reactant complex of the gas-phase reaction Hf(CH3O)(MeCp)2(CH3) + C6H5OH → Hf(OC6H5)(MeCp)2(CH3) + CH3OH, singlet; second reactant: a molecular model of a phenolic hydroxyl; surface modeled: an oxidised carbon mask, or a resist by PW6B95-D3(BJ)//ωB97X-D3(BJ) (remark: not checked against measurements) → relative enthalpy ΔH at 298 K (isolated reactants taken as zero) -40.6 kJ mol⁻¹
clean Cu(111), reaction Hf(OtBu)4 → C16H35HfO4* + H* (by C-H scission; Hf(OtBu)4 = tetrakis(tert-butoxo)hafnium) at a full inhibitor layer of acetic acid (bound by AcOH → C2H3O2* + ½ H2; 6.7 per nm²), less one molecule per cell,, 1.48 nm² cell by optB88-vdW//r2SCAN+rVV10 (remark: not checked against measurements; the inhibitors move aside, over an unknown barrier) → energy of the transition state with respect to the separated reactants 1.08 eV, activation barrier relative to the adsorbed state 2.17 eV, ETS(inhibited) − ETS(uninhibited), each at its best site 0.93 eV, reaction energy from the separated reactants to the adsorbed products 0.71 eV
[Ni(C₁₀H₈N₂)(H₂O)₄]²⁺ in aqueous solution, octahedral, triplet, ligand bound by 2 ring N; ligand, in any protonation state: 2,2′-bipyridine by B3LYP-D4/C-PCM with 12 explicit outer waters → mean Ni–N_ring bond distance 2.062 angstrom, average nickel–water bond length 2.124 angstrom, number of hydrogen bonds accepted from the solute by outer-shell water molecules 7, number of hydrogen bonds donated to the solute by outer-shell water molecules 3
titanium disilicide (space group Fddd), substrate-free layer, 1.7 nm thick, parallel to the (001) plane, with a the shortest axis and c the longest, 8 atomic layers by DFT (r2SCAN) → N(EF) 0.435 states/(eV atom)
OH⁻-induced splitting of the Hf–N bond in the oxidized hafnium nitride surface model Hf(OH)₃-NH₂ under aqueous conditions, 3 further explicit waters, etchant at 1 mol/L, hydrolysis by ωB97M-V/C-PCM//B3LYP-D4 (remark: this method missed its lab check; the change with temperature is unreliable; the metal has fewer neighbors than in many solids, so may react far more easily than its film; the metal may hold too few waters; ωB97M-V's barriers on metals are below measured ones) → log10(k_Eyring/s⁻¹) per bond at 80 °C with 1 mol/L etchant 5.2
dissociation of CHNH* into CNH* and H* on the Si-terminated TiSi(210) surface (lattice parameters b < c < a) by rev-vdW-DF2 (remark: not checked against measurements) → reaction energy at infinite separation of the adsorbed species 0.37 eV
the gas-phase ion-pair formation e⁻ + MoCp2Me → MoCp2⁺ + CH3⁻ + e⁻ by B2GP-PLYP-D3(BJ)//ωB97X-D3(BJ) (remark: not checked against measurements) → thermodynamic energy threshold E_thr at 0 K 7.85 eV
atomic H adsorbed on hydroxylated β-Ga2O3(010), with 5.8 terminal OH and 5.8 bridging OH per nm², coverage 0.73 per nm² by r2SCAN+rVV10 (remark: not checked against measurements; a self-trapped state could be lower; the gap nearly closes, so it's sensitive to the cell and method) → adsorption energy (negative if bound) -1.40 eV, binding energy relative to ½ H₂ (negative = more stable than ½ H₂) 0.94 eV
amorphous 2:1:1 indium-gallium-zinc oxide, In atom (bonded to 7 O; to 6 O without the defect; 2.64 Å from the defect) at interstitial H (charge -1; as a hydroxyl; nearest metals Ga at 2.4 Å, In at 2.5 Å, In at 2.6 Å, Zn at 2.7 Å and In at 3.0 Å) by DFT (r2SCAN) (remark: such values missed their lab check, which had only other elements; a learned potential made the glass; it may ionize in a larger cell; metals trap two of the electrons, and in HSE06 such forms are almost never as stable as charge +1) → C_Q(¹¹⁵In) 145 MHz, electric field gradient asymmetry parameter 0.49
amorphous TiO2 with 4.1 OH per nm², reaction O-H* + RuO4 → O-RuO3(OH)*, 1.46 nm² cell by ωB97M-V//r2SCAN+rVV10 (remark: r2SCAN+rVV10 missed its lab check on barriers; one patch of a glass that a learned potential made) → activation barrier relative to the adsorbed state 1.61 eV, energy of the transition state with respect to the separated reactants 1.02 eV
the aqueous cleavage of the Si-N bond of Si(NHSiH3)(NH2)2-NH2 (a cluster model of silicon nitride) by acid hydrolysis with H3O⁺, 3 further explicit waters, etchant at 1 mol/L, associative path by r2SCAN-D4/SMD//B3LYP-D4 (remark: this method missed its lab check) → Gibbs free energy change from the separated reactants to the product complex at 25 °C -124.8 kJ mol⁻¹
baddeleyite-type hafnium(IV) oxide, Sc(Hf), net spin 1 μB at charge 0 and 0 μB at charge -1 by HISS (remark: the same atoms are lower as another defect; this method missed its lab check) → (0/-1) defect level above the top of the valence band 1.11 eV, (0/-1) defect level below the bottom of the conduction band 5.46 eV
complex formed between ScBr₃ and SiH₃ prior to the gas-phase abstraction yielding ScBr₂ and SiH₃Br, doublet by PW6B95-D3(BJ)//ωB97X-D3(BJ) (remark: not checked against measurements) → relative enthalpy ΔH at 298 K (isolated reactants taken as zero) -56.8 kJ mol⁻¹
HfZrO4 (space group Pc), F on O's site next to interstitial H, polar orthorhombic phase, Hf and Zr in alternate (001) planes, charge 0, on the O site with 2 Zr at 2.04 to 2.16 Å and 1 Hf at 2.13 Å, atom: F with 2 Hf at 2.13 to 2.75 Å, 2 Zr at 2.15 to 2.52 Å and 6 O at 2.47 to 2.71 Å, part of the defect by PBEsol ΔSCF on r2SCAN geometries (remark: such values missed their lab check, which had only other elements) → F 1s binding energy minus that of fluorine substituting for oxygen in charge state +1 -0.53 eV
all-amorphous Al₂O₃-on-InGaZnO₄ stack, O vacancy with added N (charge +2; spin moment 1 μB; 2.6 Å into the amorphous InGaZnO4 from the interface; nearest its centre are N at 0.0 Å, O at 1.3 Å and Ga at 1.9 Å) in a stack by PBEsol on HSE06 geometries (remark: atoms' shifts narrowly missed their lab check; one small model of the interface; includes a wider rearrangement of the stack; atoms move off their sites) → initial-state ΔBE(O 1s) due to the defect (single atom, higher ΔBE of 2 site types 3.5 Å from defect center) 0.42 eV, initial-state contribution to the defect-induced Zn 2p binding-energy shift of an atom 3.6 Å from the defect's center 0.22 eV, initial-state contribution to the defect-induced Ga 2p binding-energy shift of an atom 3.7 Å from the defect's center 0.03 eV, initial-state contribution to the defect-induced O 1s binding-energy shift of an atom 3.7 Å from the defect's center 0.23 eV
rock-salt magnesium monoxide, C(O), in its lowest form at each charge by DFT (r2SCAN) (remark: not checked against measurements) → relaxation volume in charge state -1 with the Fermi level at the valence band maximum 9.6 Å^3, relaxation volume (charge state -1, electron reservoir at the CBM) -0.2 Å^3
the gas-phase dissociation MoO2EtCl → Mo(O)EtCl + O by PBE0-D3(BJ)//ωB97X-D3(BJ) (remark: not checked against measurements; a ground state's spin is unsure) → bond dissociation energy at 0 K 6.35 eV
gas-phase dissociation W(NtBu)(NMe2)2 → W(NtBu)(NMe2) + NMe2 by ωB97M-V//ωB97X-D3(BJ) (remark: not checked against measurements; a ground state's spin is unsure) → bond dissociation energy at 0 K 4.09 eV
tin at the coincidence-lattice interface of molybdenum (110) with the aluminum-terminated (0001) face of α-phase Al₂O₃, substituting on the most open Mo site, one solute atom per 0.77 nm², matched at 11:4 surface cells, rotated by 7.1°, Al2O3 strained by 2.4% and -3.9% by DFT (r2SCAN) (remark: not checked against measurements; an idealized interface, with no sites tried inside the Al2O3; the cell's two interfaces act on each other across the thin layer) → energy change on moving the solute from a substitutional site in bulk Mo to the segregation site -1.09 eV
the gas-phase reaction Al(CH3)ClI → AlClI + CH3 by ωB97M(2)//PBE0-D3(BJ) (remark: not checked against measurements) → enthalpy change for the reaction at 298 K 346.0 kJ mol⁻¹
amorphous Si2N2O with 1.7 NH2, 3.4 OH and 3.4 NH per nm², reaction N-H* + HfCp(NMe2)3 → N-Hf(C5H5)(NMe2)2* + HNMe2 (HfCp(NMe2)3 = (cyclopentadienyl)tris(dimethylamido)hafnium), 1.18 nm² cell, gas at 10 Pa by transition-state theory on HSE06-D3(BJ)//r2SCAN+rVV10 (remark: r2SCAN+rVV10 missed its lab check on sticking probabilities; a lower path may exist; its edge-sharing tetrahedra may be unusually reactive; one patch of a glass that a learned potential made; the slab has a lower form; with estimated vibrations) → log10 of the rate constant from the adsorbed state in s⁻¹ at 250 °C 6.7
HF-mediated Si–O bond scission in the SiO₂ model cluster SiF₃-OSi(OH)₃ in water, 3 further explicit waters, etchant at 1 mol/L, associative path by LC-ωPBE-D3(BJ)/SMD//B3LYP-D4 (remark: this method missed its lab check) → ΔG‡ at 25 °C (maximum rise in G from the reactants or any prior minimum) 31.3 kJ mol⁻¹, log10(k_Eyring/s⁻¹) per bond at 25 °C with 1 mol/L etchant 7.3
gaseous Hthd⁻, doublet, anion of: 2,2,6,6-tetramethyl-3,5-heptanedione (enol) by ωB97X-D3(BJ) (remark: more diffuse functions might bind the anion more; the ion is at best metastable) → O–H bond length 1.024 angstrom
amorphous In-Ga-Zn oxide (In:Ga:Zn = 4:2:3), O atom (bonded to 2 In and 1 Ga at 1.82 to 2.15 Å), defect-free, quenched sample 4 by HSE06 on r2SCAN geometries (remark: such values missed their lab check; a learned potential made the glass) → oxygen-17 quadrupolar coupling C_Q 4.74 MHz